Calculated properties

When As at the Se position (site 4 of 4) in TaW3S4Se4 (Cm, monoclinic) (1 of 8 replaced) is calculated with r2SCAN+D3(BJ)-ATM+SOC, the density of states within about 0.4 eV of the Fermi level is 0.264 states/eV per atom. We ran r2SCAN+rVV10 on Mn2RuZnN (P4/mmm, tetragonal) and found that its density of states within about 0.4 eV of the Fermi level is 0.548 states/eV per atom and its largest spin moment on one atom is 3.174 μB. We ran GGA-PBEsol on YRuIrSi2 (I-4m2) and found that its density of states within about 0.4 eV of the Fermi level is 0.355 states/eV per atom. When RhNi3Ge4 (Pm, monoclinic) is calculated with r²SCAN, the density of states within about 0.4 eV of the Fermi level is 0.308 states/eV per atom. We ran r²SCAN on Ta substituting for Sc in ScZrGa4 (Imm2) (25% Ta) and found that its density of states within about 0.4 eV of the Fermi level is 0.290 states/eV per atom. We ran GGA-PBEsol on Ir4ZnSn7 (Amm2, orthorhombic) (middle pair) and found that its density of states within about 0.4 eV of the Fermi level is 0.521 states/eV per atom. When neutral antisite Ni on the Hf sublattice (15-fold site) in Hf5IrNi2 (Fmmm, orthorhombic) (32-atom simulation cell) is calculated with HSE, the density of states within about 0.4 eV of the Fermi level is 0.650 states/eV per atom. We ran HSE on Sc6SiSe5 (C2/m, monoclinic) and found that its density of states within about 0.4 eV of the Fermi level is 0.371 states/eV per atom. When a neutral missing Cl atom in a sheet of RuTlOCl4 (28-atom simulation cell) is calculated with r2SCAN+SOC, the density of states within about 0.4 eV of the Fermi level is 0.444 states/eV per atom. When Ba2Ga3Ge (P6/mmm, hexagonal) is calculated with r²SCAN, the density of states within about 0.4 eV of the Fermi level is 0.420 states/eV per atom and the energy of mixing from BaGa2 and BaGe2 in the P6/mmm structure is -65.76 meV/atom. We ran r²SCAN on vanadium at the Ta position in Hf2Ta2CN3 (P-3m1, trigonal) (1 of 8 replaced) and found that its density of states within about 0.4 eV of the Fermi level is 0.315 states/eV per atom. When a neutral missing La atom in LaNiGe (P63/mmc, hexagonal) (24-atom simulation cell) is calculated with HSE, the density of states within about 0.4 eV of the Fermi level is 0.738 states/eV per atom.